Compound & Space group & System & Functional & Density of states within about 0.2 eV of the Fermi energy [states/eV per atom] & Strain energy [meV per atom] & Half-trace of the in-plane stress tensor (compression negative) [GPa] \\
\hline
hexagonal trinickel nitride & - & (10$\bar{1}$0) plane strained biaxially by +1% & hybrid DFT (HSE06) & 0.339 & 1.821 & 3.072 \\
BaSrRh2O6 & P3m1 & +1.2% biaxial strain in the (0001) plane & DFT (r2SCAN) & 0.575 & 1.766 & 1.909 \\